DFT results

[HISS] AuCuMg₃PdY₃ (space group P3): density of states within about 0.4 eV of the Fermi level = 0.622 states/eV per atom
[rev-vdW-DF2] AlInScY (space group F4̄3m): density of states within about 0.4 eV of the Fermi level = 0.590 states/eV per atom
[DFT (LDA)] CdS₂Zn (010) surface (space group Pmc2₁), 20.6 Å thick layer (remark: doubtful: it includes the strain energy of another functional's geometry): surface energy = 0.53 J/m2
[DFT (r2SCAN)] calcium thiosilicate (space group Fddd), Na substitutional on Ca, 1/8 substitution: substitution energy = 3.53 eV
[hybrid DFT (HSE06)] AlMoNb₃W (space group Cm): volume = 16.8 Å³/atom
[hybrid DFT (HSE06)] Ag₂Mg₆Rh (0001) surface (space group P3̄m1), 8.7 Å thick layer (remark: doubtful): density of states within about 0.2 eV of the Fermi level = 0.424 states/eV per atom
[BEEF-vdW] CoGaGe (space group F4̄3m): density of states within about 0.2 eV of the Fermi level = 0.640 states/eV per atom, mean Fermi velocity = 6.000 10⁵ m/s
[DFT (r2SCAN)] WVO4 (space group Pbcn) (remark: not the ground state): formation energy = -2.40 eV/atom
[hybrid DFT (HSE06)] manganese mononitride (110) surface (space group I4/m), 15.8 Å thick layer: computed band gap = 0.00 eV
[MACE-MPA-0 (machine-learned potential)] IrRhW (space group P2₁/m): shear modulus (Hill average) = 169.9 GPa, Young's modulus (Hill average) = 441.7 GPa, Poisson's ratio (Hill average) = 0.300, longitudinal speed of sound in a polycrystal = 5.737 km/s, transverse speed of sound in a polycrystal = 3.068 km/s, elastic Debye temperature = 416.6 K
[DFT (r2SCAN)] Al₃Ga₄N₈Sc (space group Cm), Si substitutional on Ga (site 4 of 4), 1/8 substitution: lattice constant a = 11.67 Å, lattice constant b = 3.173 Å, lattice constant c = 11.02 Å, mean distance from the doped site to its 4 nearest neighbours = 1.775 Å, change in volume per atom = -0.994 %
[DFT (PBEsol)] titanium orthosilicate (space group P4̄2₁m), neutral native O interstitial, 48-atom host supercell, chemical potentials taken from the elemental phases: formation energy = 1.96 eV
[hybrid DFT (HSE06)] Al₂C₂Hf₃V (space group P3m1): computed band gap = 0.00 eV
[PET-OMat-S (machine-learned potential)] AuPtW (100) surface (space group P4/nmm), 4.2 Å thick layer: surface energy = 1.99 J/m2
[DFT (PBEsol)] Al₇Ti (space group Fm3̄m), neutral Al-on-Ti antisite defect, periodic cell with 32 atoms: density of states within about 0.4 eV of the Fermi level = 0.549 states/eV per atom
[DFT (r2SCAN)] BiNbTi₆ (space group Amm2), Sb substitutional on Bi, 1/4 substitution: substitution energy = -0.97 eV
[SOGGA] Ba3Hf2VO9 (space group P-3m1), neutral O vacancy (next to 2 Hf), 30-atom cell, from the pure elements (remark: doubtful: it includes the strain energy of another functional's geometry): formation energy = 5.89 eV
[HSEsol] wurtzite-stannite Ag₂HgSe₄Sn, Bi substitutional on Ag, 1/8 substitution: computed widest gap near the Fermi level = 0.795 eV, computed gap between filled and empty levels = 0.795 eV
[DFT (r2SCAN)] Al₄ScY (space group F4̄3m), Zr substitutional on Sc, 1/8 substitution (remark: doubtful): substitution energy = -0.18 eV
[DFT (r2SCAN)] Pd₅Se₄ (space group P2₁/c): density of states within about 0.4 eV of the Fermi level = 0.432 states/eV per atom
[DFT (r2SCAN)] CaCuAl (space group Pnma), (100) surface, 3.5 Å film (remark: doubtful): density of states within about 0.2 eV of the Fermi level = 0.547 states/eV per atom
[HSE12s] RuSnTiV (110) surface (space group F4̄3m), 4.4 Å thick layer (remark: doubtful: it includes the strain energy of another functional's geometry): surface energy = 2.02 J/m2
[DFT (r2SCAN)] AuNiBi (space group F-43m), Zn substituting for Ni, 1 in 8: lattice constant a = 6.226 Å, mean distance from the doped site to its 8 nearest neighbours = 2.765 Å, change in volume per atom = 1.545 %
[hybrid DFT (HSE06)] CuLaMgZn (space group F4̄3m), Au substitutional on Mg, 1/8 substitution: density of states within about 0.4 eV of the Fermi level = 0.471 states/eV per atom